| Crystal | Space group | Case | Functional | Remark | Result |
|---|---|---|---|---|---|
| Pt8Si | I4/mmm | - | r²SCAN | - | EFG Vzz (Si) 0.13 ×10²¹ V/m² |
| Ni2RhIr | I-4m2 | - | r²SCAN | - | EFG Vzz (Rh) -0.19 ×10²¹ V/m²; EFG asymmetry parameter η at the Rh site 0.42; EFG Vzz (Ir) 0.82 ×10²¹ V/m²; EFG asymmetry parameter η at the Ir site 0.26; Ir quadrupolar coupling magnitude 16.1 MHz; highest nuclear quadrupole resonance frequency of iridium 8.14 MHz |
| BaSrMgP2 | Cmc2_1 | - | r2SCAN + spin-orbit coupling | - | S_undoped(600 K) with DOS scattering -956 uV/K |
| LaIrGe | P6_3/mmc | - | r²SCAN | - | EFG Vzz (Ir) 28.1 ×10²¹ V/m²; EFG asymmetry parameter η at the Ir site 0.00 |
| BaCu2SiSeS3 | P1 | - | r²SCAN | - | RMS atomic displacement (Si, a axis, 298 K) 0.094 Å; √⟨u_b²⟩ of Si at 298 K 0.092 Å; u_rms of Si along c at 298 K 0.110 Å; RMS atomic displacement (Se, a axis, 298 K) 0.120 Å; √⟨u_b²⟩ of Se at 298 K 0.118 Å; u_rms of Se along c at 298 K 0.128 Å |
| α-HgS | - | sulfur vacancy, at the allowed chemical potentials that minimize its formation energy | r2SCAN+rVV10 with HSE06 band edges | further charges may be stable | formation energy in the +2 charge state with the Fermi level at the valence band maximum -0.42 eV; formation energy in the 0 charge state with the Fermi level at the valence band maximum 0.84 eV |
| Cs4HgSb2 | R-3m | - | r2SCAN+rVV10 | - | EFG Vzz (Hg) -65.9 ×10²¹ V/m²; EFG asymmetry parameter η at the Hg site 0.00; Hg quadrupolar coupling magnitude 617 MHz; highest nuclear quadrupole resonance frequency of mercury 308 MHz |
| Gd6OsO12 | R-3 | 189Os Mössbauer spectrum | r²SCAN | - | quadrupole coupling eQV_zz at the Os site -11.93 mm/s; EFG Vzz (Os) -16.8 ×10²¹ V/m²; EFG asymmetry parameter η at the Os site 0.90 |
| Ni4Pd5 | I4/mmm | - | r²SCAN | - | nickel 3d density of states at the Fermi energy per eV per nickel atom 0.58; palladium 4d density of states at the Fermi energy per eV per palladium atom 0.47 |
| Sn2Sb2Te4S | P-3m1 | - | r2SCAN + spin-orbit coupling | The undoped crystal's own electrons and holes change the coefficient by 10 μV/K or more up to 10¹⁸ per cm³ at 300 K, up to 10¹⁹ at 600 K and up to 10²⁰ at 900 K, and the second set's often at heavier doping and lower temperature too. Those values hang on the gap, and on giving electrons and holes the same relaxation time. r2SCAN usually makes a gap too narrow. HSE06 gives these bands a gap of 0.11 eV | σ/τ (undoped, 300 K) 0.18 ×10¹⁸ per Ω m s; σ/τ (undoped, 900 K) 3.3 ×10¹⁸ per Ω m s |
| Mg2MnO3 | Immm | - | r2SCAN + spin-orbit coupling | - | orbital magnetic moment of manganese with spins along c 0.003 Bohr magnetons; m_orb(Mn) for M ∥ [0.05 1 0] 0.002 Bohr magnetons |
| Co2Zn2Ge | P4/mbm | - | r2SCAN + spin-orbit coupling | - | magneto-crystalline anisotropy energy density K_MCA -0.024 MJ/m³; MCA energy -0.0049 meV per magnetic atom |
| SrCdGe | Pnma | holes in the valence band | HSE06 + spin-orbit coupling | - | absolute Seebeck coefficient S(T = 300 K) at doping level N = 1e+20 cm⁻³ -2 uV/K |
| rhombohedral Ga2O3(01-12)/orthorhombic FeSe2(010) | - | - | r2SCAN+rVV10 with HSE06 band edges | - | valence-band edge of the film above that of the substrate -2.89 eV; conduction-band edge of the film above that of the substrate 0.19 eV |
| Cs2AuCl5 | I4mm | - | r2SCAN+rVV10 | - | EFG Vzz (Au) -11.0 ×10²¹ V/m²; EFG asymmetry parameter η at the Au site 0.00 |
| Y3Al2 | P42/mnm | - | r²SCAN | - | ħω_p 1.10 eV; √⟨v_F²⟩ 1.38 ×10⁵ m/s; product of resistivity and mean free path 59.9 ×10⁻¹⁶ Ω m²; smallest principal plasma frequency 1.06 eV; Drude plasma energy (maximum over directions) 1.12 eV; ρ0λ along the best axis 56.8 ×10⁻¹⁶ Ω m² |